PBEsol gives Ge2SiC (010) (space group No. 8) (7.9 Å film) (remark: doubtful) a density of states N(E) averaged over approximately E_F ± 0.2 eV of 0.248 states/eV per atom.
PBEsol+U gives a substitutional oxygen impurity at the nitrogen site (O_N) (next to 4 Ta and 2 W) in Ta3VW2N6 (space group No. 25) (16.7% O) a density of states N(E) averaged over approximately E_F ± 0.4 eV of 0.468 states/eV per atom.